Simulation summary

MoCl₅ at the mono-Cl-terminated Si(111) surface, one Cl per topmost Si, coverage 0.87 per nm², intact by HSE06-D3//r2SCAN+rVV10 (remark: not checked against measurements; the gap nearly closes, so it's sensitive to the cell and method) -> E_slab+ads − E_slab − E_ads,free -0.48 eV
orthorhombic Hf0.5Zr0.5O2(100) on amorphous SiO2, O atom (bonded to 1 H at 0.98 Å, 1 Si at 1.82 Å and 1 Hf at 2.20 Å; bonded to the added H; 0.6 Å into the amorphous SiO2 from the interface) at an O vacancy with added H (charge +3; 1.4 Å into the amorphous SiO2 from the interface) in a stack by HSE06 ΔSCF (remark: atoms' shifts narrowly missed their lab check; one small model of the interface; the alloy is an ordered stand-in; includes a wider rearrangement of the stack; atoms move off their sites; the passivant doesn't stay bonded at the defect) -> O 1s BE shift vs. the same atom without the defect 2.15 eV
InGaZnO₄ (amorphous), O atom (bonded to 2 Ga and 1 Zn; 3.71 Å from the defect) at an O vacancy holding one H (charge -1; as H on metal; the missing O was bonded to 2 Ga and 1 Zn; nearest metals Ga at 1.5 Å, Ga at 1.5 Å, Zn at 2.0 Å, Zn at 3.8 Å and In at 3.8 Å) by r2SCAN (remark: not checked against measurements; a learned potential made the glass; metals trap two of the electrons, and in HSE06 such forms are almost never as stable as charge +1; without the cell's charged background, about 0.2 eV higher per unit of positive charge; with the core hole its sign may differ) -> initial-state O 1s core-level binding energy shift relative to the O average in the defect-free film 0.30 eV, O 1s binding energy shift in the initial-state approximation, relative to the same atom without the defect 0.00 eV
interstitially incorporated O close to where an amorphous Al₂O₃ film meets bixbyite-phase In₂O₃(001), 0.0 Å into the amorphous Al2O3 from interface 2, bonded to 2 Al + 1 O at charge +2, bonded to 4 In at charge -2 by HSE06 (remark: one site in one model; a metastable level; the defect moves or rebonds away from this site; its depth differs with its charge; this method missed its lab check; includes rebonding) -> vertical level above valence band of bixbyite In2O3 (charge -1 to -2) 3.63 eV, Franck-Condon relaxation energy in charge state -2 after the vertical transition from -1 1.51 eV, mass-weighted structural difference between the equilibrium geometries in charge states -1 and -2 21.4 amu^½ Å
atomic B on the Mo(100) surface, 1.3 B atoms/nm², most stable site by RPBE on rescaled rev-vdW-DF2 geometries (remark: the same calculation in rev-vdW-DF2 missed its lab check on pure metals) -> reaction energy ΔE of BH₃(g) → B(ads) + 3/2 H₂(g) (ΔE < 0 exothermic) -2.09 eV
bare Si0.5Ge0.5(100), with buckled dimers (p(2×2)), surface Ge atom (bonded to 2 Ge and Si, and to O and Ru of the adsorbate; 2.7 Å below the adsorbate-free surface's top heavy atom) beside reacted RuO4 (split into ORu (on Ge and Si), 2 × O (on Ge and Si) and O (on Si)), coverage 0.82 per nm² by PBEsol ΔSCF on r2SCAN+rVV10 geometries (remark: its lab check passed, but had no case like this; one random arrangement of the alloy; a 3p hole stands in for the 3d one; other products may be lower) -> Ge 3d5/2 core ionization energy (relative to the vacuum level of the surface with no adsorbate, calibrated using one experimental peak) 34.44 eV, Ge 3d5/2 CLS relative to the substrate component 0.52 eV
SiH3 adsorbed on Ru(0001) precovered with 11.8 F per nm², 1.02 nm² cell by rev-vdW-DF2 (remark: an adsorbed state may be short-lived) -> adsorbate net charge from Bader charge analysis 0.59 e, work-function difference between the surface with and without the adsorbate -0.14 eV, maximum harmonic vibrational wavenumber of the adsorbate 2218 cm^-1
α-quartz germania [P3₁21, trigonal], F at an interstitial site (Fᵢ), in the lowest form on its migration path by HSE06 (remark: a rival form or path lies close; not checked against measurements) -> charge-state +1 relaxation volume, Fermi level pinned to the valence band edge 7.7 Å³, relaxation volume for q = +1, E_F at the CBM 16.7 Å³
amorphous In-Ga-O with In:Ga = 1:2, O atom (bonded to 1 In and 2 Ga; 3.48 Å from the defect) at interstitial H (charge +1; as a hydroxyl; nearest metals Ga at 2.5 Å, Ga at 2.7 Å, Ga at 2.7 Å, In at 2.7 Å and Ga at 3.3 Å) by r2SCAN (remark: such values missed their lab check; a learned potential made the glass) -> C_Q(¹⁷O) 5.21 MHz, η (EFG) 0.70
Os (osmium) [P6₃/mmc, hexagonal], freestanding (112̄0) thin film (t = 3.01 nm), 22 atomic layers, 300 K, current along [0001] by PBEsol on rescaled r2SCAN geometries (remark: not checked against measurements; functionals differ widely on its moments) -> conductance per unit width in the ballistic limit 39.8 G₀/nm, ballistic Landauer conductance per cross-sectional area G/A 1.03 ×10¹⁵ S/m², ballistic conductance per area normalized to the bulk value 0.711, bulk-normalized conductivity (CRTA, same τ as bulk) 0.489
AuAl₂ (purple plague) [Fm3̄m, cubic], freestanding [100]-oriented nanowire, 0.48 nm in diameter,, 6 atoms per repeat, as Al4Au2 by RPBE on rescaled r2SCAN geometries -> DOS at E_F 0.512 states/(eV atom)
gaseous SePhCl, name: chloro(phenyl)selenium by binary-encounter-Bethe (BEB) theory on G0W0 levels//ωB97X-D3(BJ) (remark: not checked against measurements) -> total cross section for ionization by electron impact at 70 eV 21.6 Å², total cross section for ionization by electron impact at 100 eV 20.6 Å², total cross section for ionization by electron impact at 200 eV 15.9 Å², total cross section for ionization by electron impact at 500 eV 9.14 Å², total cross section for ionization by electron impact at 1000 eV 5.49 Å²
gas-phase reaction between SiCl(CH₃)₃ and SiHCl yielding the insertion product CH₃Si(CH₃)₂SiHCl₂ by PBE0-D3(BJ)//ωB97X-D3(BJ) -> ΔH_rxn at 298 K -190.5 kJ/mol
β-phase ZrF₄(1̄11), ligand transfer F* + Al(C2H5)3 → C2H5* + AlF(C2H5)2, which hands C2H5 to a top Zr atom (originally bonded to 6 F), 1.80 nm² cell by RPBE//r2SCAN+rVV10 (remark: r2SCAN+rVV10 missed its lab check on barriers; a higher saddle may lie on the way; a lower path may exist) -> E_a from the adsorbed state 0.45 eV, TS energy relative to separated reactants 0.75 eV, reverse activation energy from the adsorbed products 0.16 eV
hydroxylated monoclinic HfO₂(1̄11) with terminal and bridging OH densities of 2.3 and 2.3 nm⁻² respectively, ordered monolayer of the aminosilane C12H29NSi (O-H* + R-SiMe2(NMe2) → O-SiMe2R* + HNMe2, R = octyl), 2.29 molecules per nm², 1 per cell by rev-vdW-DF2 (remark: this kind of calculation missed its lab check) -> molecular layer thickness, taken as the vertical distance from the uncoated surface's top atom to the layer's top atom, H not counted 6.3 Å
O interstitial near where Al₂SiO₅ meets the (0001) face of GaN, 3.1 Å into the amorphous Al2SiO5 from interface 2, the N face, (000-1), of GaN against Al2SiO5, bonded to 1 Al + 1 O at charge +1, bonded to 1 Al + 1 Si at charge -2 by HSE06 (remark: one site in one model; shallow levels aren't counted; includes a wider rearrangement of the stack; the defect moves or rebonds away from this site) -> stable charge state at the VBM of GaN 1 e, thermodynamically stable charge state at E_F = E_CBM in GaN -2 e